{"compound": "La2Mg2Pd", "space_group": "I4/mmm, #139", "system": "(001) plane strained biaxially by -1.5%", "method": "HSEsol", "remark": "doubtful", "total energy per atom referenced to zero strain [meV atom⁻¹]": 2.198}
{"compound": "8H-zinc sulphide", "system": "(11-20) plane strained biaxially by -0.8%", "method": "vdW-DF-C09", "total energy per atom referenced to zero strain [meV atom⁻¹]": 0.929, "avg. in-plane stress (+ = tension) [GPa]": -0.914}
{"compound": "Br6Ga2Pb", "space_group": "R3, #146", "system": "(0001) plane strained biaxially by -4.5%", "method": "rVV10", "total energy per atom referenced to zero strain [meV atom⁻¹]": 15.25, "avg. in-plane stress (+ = tension) [GPa]": -1.841}
{"compound": "ordered Mg0.25Hg0.25Zn0.5Se", "space_group": "P-4m2, #115", "system": "(001) plane strained biaxially by -3%", "method": "WC", "total energy per atom referenced to zero strain [meV atom⁻¹]": 7.031, "avg. in-plane stress (+ = tension) [GPa]": -1.572}
{"compound": "AlGa2N3", "space_group": "I-4m2, #119", "system": "-1.6% [110] uniaxial strain", "method": "WC", "total energy per atom referenced to zero strain [meV atom⁻¹]": 1.482, "uniaxial tensile stress (negative in compression) [GPa]": -2.608}
{"compound": "ordered K0.5Rb0.5TlO", "space_group": "Cm, #8", "system": "(010) plane strained biaxially by -0.8%", "method": "r2SCAN meta-GGA", "total energy per atom referenced to zero strain [meV atom⁻¹]": 0.500, "avg. in-plane stress (+ = tension) [GPa]": -0.407}
{"compound": "MgCdS2", "space_group": "R3m", "system": "+0.5% uniaxial strain along [0001]", "method": "revTPSS", "total energy per atom referenced to zero strain [meV atom⁻¹]": 0.108, "uniaxial tensile stress (negative in compression) [GPa]": 0.338}
{"compound": "Ag5MgSr", "space_group": "I-4m2, #119", "system": "-0.75% [001] uniaxial strain", "method": "PET-OMAD-S (machine-learned potential)", "total energy per atom referenced to zero strain [meV atom⁻¹]": 0.375, "uniaxial tensile stress (negative in compression) [GPa]": -0.816}
{"compound": "wurtzite gallium(III) nitride", "system": "[0001], [1-100] shear strain component = +1.5%", "method": "Tersoff (force field)", "total energy per atom referenced to zero strain [meV atom⁻¹]": 0.657, "τ [GPa]": 1.238}
{"compound": "ordered WSe1.5Te0.5", "space_group": "P3m1, #156", "system": "biaxially strained by +3% in the (0001) plane, cell otherwise fixed", "method": "r2SCAN+rVV10", "total energy per atom referenced to zero strain [meV atom⁻¹]": 25.74, "avg. in-plane stress (+ = tension) [GPa]": 5.938}
{"compound": "ordered Mg0.4Cd0.6S0.8Se0.2", "space_group": "Imm2, #44", "system": "(001) plane strained biaxially by +1.5%", "method": "PET-OMAD-S (machine-learned potential)", "total energy per atom referenced to zero strain [meV atom⁻¹]": 1.448, "avg. in-plane stress (+ = tension) [GPa]": 0.635}
{"compound": "NaRa2O6Br", "space_group": "Fm-3m", "system": "-1.5% biaxial strain in the (001) plane", "method": "r2SCAN meta-GGA", "total energy per atom referenced to zero strain [meV atom⁻¹]": 3.184, "avg. in-plane stress (+ = tension) [GPa]": -2.378}